(111) surface of germanium with every outermost atom terminated by a single hydrogen atom, etch step (*Ge)SiH2F → *GeH + SiHF(g) (SiHF leaving), in-plane cell area of 1.25 nm² / HSE06-D3(BJ)//r²SCAN+rVV10 with a ωB97M-V cluster correction (remark: r2SCAN+rVV10 missed its lab check on desorption) / reaction energy ΔE with the products at infinite separation: 2.42 eV
bare (110) face of GaAs, C atom (bonded to 3 H and N; one of 8 alike) of intact adsorbed Zr(NMe2)4, areal coverage of 0.74 per square nanometer / PBEsol ΔSCF on r²SCAN+rVV10 geometries (remark: not checked against measurements) / carbon 1s core-level binding-energy shift relative to gas-phase TDMAZ C bonded to 3 H and N, averaged over 8 atoms: 0.15 eV